formula & case & method & remark & result \\
\hline
gaseous Ni(CO)2(PMe3) & name: dicarbonyl(trimethylphosphine)nickel & ωB97X-D3(BJ) & - & Ni–C distance (center to ligand) 1.785 Å; Ni–P interatomic distance 2.189 Å; angle between two Ni–C bonds 124 deg; minimum C-Ni-P angle 117 deg; largest ∠C–Ni–P 118 deg \\
the transition state of the gas-phase ligand exchange Ni(CH2CHCH2)Cp + AlI3 → NiCpI + Al(CH2CHCH2)I2 & singlet path, step 1 of 2 & ωB97X-D3(BJ) & spin-contaminated & Ni-C bond length (bond that breaks during the reaction) 1.96 Å; Mayer bond order of the Ni–C bond broken in the reaction 1.57; Al-I bond length (bond that breaks during the reaction) 2.51 Å; Mayer bond order of the Al–I bond broken in the reaction 0.98; Ni–I distance (bond formed in the reaction) 3.18 Å; bond order (Mayer) of the Ni–I bond formed on going from reactants to products 0.18 \\
the reactant complex of the gas-phase protolysis NiCp2 + N2H4 → Ni(NH2NH)Cp + CpH & triplet & ωB97X-D3(BJ) & - & Ni-C bond length (bond that breaks during the reaction) 2.19 Å; Mayer bond order of the Ni–C bond broken in the reaction 1.89; H-N bond length (bond that breaks during the reaction) 1.01 Å; Mayer bond order of the H–N bond broken in the reaction 0.98; Ni–N distance (bond formed in the reaction) 3.97 Å; bond order (Mayer) of the Ni–N bond formed on going from reactants to products 0.00 \\
gaseous Ni(CO)2(thf)⁺ & doublet, cation of: dicarbonyl(tetrahydrofuran)nickel & ωB97X-D3(BJ) & - & Ni–C distance (center to ligand) 1.922 Å; Ni–O distance (center to ligand) 1.928 Å; angle between two Ni–C bonds 102 deg; minimum C-Ni-O angle 127 deg; largest ∠C–Ni–O 131 deg \\
gaseous NiMe2 & name: dimethylnickel & ωB97X-D3(BJ) & a ground state's spin is unsure & Ni–C distance (center to ligand) 1.948 Å; angle between two Ni–C bonds 140 deg \\
transition state of the gas-phase protolysis NiCp2 + HCOOH → Ni(HCOO)Cp + CpH & on the triplet surface & ωB97X-D3(BJ) & - & r_Ni–C (breaking bond) 2.27 Å; Mayer bond order of the scissile nickel–carbon bond 0.80; r_H–O (breaking bond) 1.27 Å; Mayer bond order of the scissile hydrogen–oxygen bond 0.41; r_Ni–O (forming bond) 2.01 Å; Mayer's bond order for the nascent nickel-oxygen bond 0.45 \\
gas-phase protolysis Ni(CH2CHCH2)Cp + N2H4 → Ni(NH2NH)Cp + CH3CHCH2 & - & ωB97X-D3(BJ) & - & r(Ni–C) of the reacting bond in the first reactant 1.94 Å; first-reactant Mayer bond order for the Ni–C bond that undergoes reaction 1.96; Ni Hirshfeld charge (first reactant) 0.10 e; internuclear distance of the reacting H–N bond in the second reactant 1.02 Å; Mayer bond order (MBO) of the reactive H–N bond in the second reactant 0.99 \\
pre-reaction complex of the gas-phase ligand exchange Ni(CH$_2$CHCH$_2$)$_2$ + Al(CH$_3$)$_3$ → Ni(CH$_2$CHCH$_2$)(CH$_3$) + Al(CH$_2$CHCH$_2$)(CH$_3$)$_2$ & S = 0 & ωB97X-D3(BJ) & - & Ni-C bond length (bond that breaks during the reaction) 1.99 Å; Mayer bond order of the Ni–C bond broken in the reaction 1.80; Al-C bond length (bond that breaks during the reaction) 1.98 Å; Mayer bond order of the Al–C bond broken in the reaction 1.03; Ni–C distance (bond formed in the reaction) 2.93 Å; bond order (Mayer) of the Ni–C bond formed on going from reactants to products 0.04 \\
gaseous Ni(CO)(PMe3) & name: carbonyl(trimethylphosphine)nickel & ωB97X-D3(BJ) & - & Ni–C distance (center to ligand) 1.731 Å; Ni–P interatomic distance 2.200 Å; C–Ni–P angle 179 deg \\
gaseous Ni(C2H4) & name: (ethylene)nickel & ωB97X-D3(BJ) & - & Ni–C distance (center to ligand) 1.892 Å \\
gaseous Ni(CO)2(PH3) & name: dicarbonyl(phosphine)nickel & ωB97X-D3(BJ) & - & Ni–C distance (center to ligand) 1.787 Å; Ni–P interatomic distance 2.178 Å; angle between two Ni–C bonds 124 deg; minimum C-Ni-P angle 118 deg; largest ∠C–Ni–P 119 deg \\
transition state of the gas-phase protolysis Ni(CH2CHCH2)Cp + HI → NiCpI + CH3CHCH2 & singlet-state reaction & ωB97X-D3(BJ) & - & r_Ni–C (breaking bond) 1.92 Å; Mayer bond order of the scissile nickel–carbon bond 1.79; r_H–I (breaking bond) 2.07 Å; Mayer bond order of the scissile hydrogen–iodine bond 0.49; r_Ni–I (forming bond) 3.68 Å; Mayer's bond order for the nascent nickel-iodine bond 0.09 \\
gaseous Ni(CO)2(PF3)⁻ & doublet, anion of: dicarbonyl(trifluorophosphine)nickel & ωB97X-D3(BJ) & - & Ni–C distance (center to ligand) 1.768 Å; Ni–P interatomic distance 2.025 Å; angle between two Ni–C bonds 125 deg; minimum C-Ni-P angle 117 deg; largest ∠C–Ni–P 118 deg \\
the transition state of the gas-phase ligand exchange Ni(CH2CHCH2)Cp + SiH3N(CH3)2 → Ni(N(CH3)2)Cp + SiH3CH2CHCH2 & triplet path & ωB97X-D3(BJ) & - & r_Ni–C (breaking bond) 2.32 Å; Mayer bond order of the scissile nickel–carbon bond 0.74; r_Si–N (breaking bond) 1.95 Å; Mayer bond order of the scissile silicon–nitrogen bond 0.60; r_Ni–N (forming bond) 2.02 Å; Mayer's bond order for the nascent nickel-nitrogen bond 0.53 \\
transition state of the gas-phase silylation Ni(CH2CHCH2)Cp + SiH4 → Ni(SiH3)Cp + CH3CHCH2 & on the triplet surface & ωB97X-D3(BJ) & - & r_Ni–C (breaking bond) 2.12 Å; Mayer bond order of the scissile nickel–carbon bond 1.24; r_H–Si (breaking bond) 1.89 Å; Mayer bond order of the scissile hydrogen–silicon bond 0.32; r_Ni–Si (forming bond) 2.35 Å; Mayer's bond order for the nascent nickel-silicon bond 0.60 \\
the gas-phase ligand exchange Ni(CH2CHCH2)2 + Al(CH3)3 → Ni(CH2CHCH2)(CH3) + Al(CH2CHCH2)(CH3)2 & - & ωB97X-D3(BJ) & - & r(Ni–C) of the reacting bond in the first reactant 1.97 Å; first-reactant Mayer bond order for the Ni–C bond that undergoes reaction 1.75; Ni Hirshfeld charge (first reactant) 0.10 e; internuclear distance of the reacting Al–C bond in the second reactant 1.96 Å; Mayer bond order (MBO) of the reactive Al–C bond in the second reactant 1.05; q$_{Hirshfeld}$(Al) in reactant 2 0.59 e \\